First-principles data

## amorphous InGaZnO4, O atom (bonded to 2 In and 1 Ga; to 2 In, 1 Ga and 1 Zn without the defect; 2.74 Å from the defect) at an O vacancy holding one H (charge +1; as H on metal; the missing O was bonded to 2 In and 2 Zn; nearest metals Zn at 1.9 Å, In at 2.0 Å, In at 2.4 Å, Zn at 2.5 Å and Zn at 3.8 Å)
r²SCAN results
remark: such values missed their lab check; a learned potential made the glass
¹⁷O quadrupole coupling C_Q (eQV_zz/h): 5.02 MHz
η (EFG): 0.19

## amorphous In-Ga-Zn oxide (In:Ga:Zn = 10:1:1), O atom (bonded to 3 In; 2.87 Å from the defect) at an O vacancy (charge 0; the missing O was bonded to 4 In; nearest metals In at 2.0 Å, In at 2.0 Å, In at 2.5 Å, In at 3.0 Å and Zn at 3.4 Å)
LAK on r²SCAN geometries results
remark: such values missed their lab check; a learned potential made the glass; it may ionize in a larger cell
¹⁷O quadrupole coupling C_Q (eQV_zz/h): 4.62 MHz

## amorphous In-Ga-Zn oxide (In:Ga:Zn = 1:3:2), O atom (bonded to 4 Zn; 2.38 Å from the defect) at an O vacancy holding two H (charge 0; as two H on metals; the missing O was bonded to 1 In, 1 Ga and 2 Zn; nearest metals Zn at 1.7 Å, Ga at 1.9 Å, Zn at 2.3 Å, In at 2.4 Å and Zn at 3.5 Å)
r²SCAN results
remark: such values missed their lab check; a learned potential made the glass
¹⁷O quadrupole coupling C_Q (eQV_zz/h): 2.77 MHz
η (EFG): 0.77

## amorphous-phase In2O3, O atom (bonded to 3 In; 3.70 Å from the defect) at an O vacancy (charge 0; the missing O was bonded to 3 In; nearest metals In at 1.9 Å, In at 2.4 Å, In at 3.1 Å, In at 3.7 Å and In at 3.8 Å)
r²SCAN results
remark: such values missed their lab check; a learned potential made the glass; the structure isn't a minimum in HSE06; it may ionize in a larger cell; includes a lasting rearrangement of the glass
¹⁷O quadrupole coupling C_Q (eQV_zz/h): -4.64 MHz
η (EFG): 0.82